Compound & Space group & Theory & Remark & Excess enthalpy over a mechanical mixture of Pmm2 U4B3C5 and Pmm2 Ce4B3C5 [meV per atom] \\
\hline
Ce3UB3C5 & Pmm2 & HSE06 & doubtful: it includes the strain energy of another functional's geometry & 11.76 \\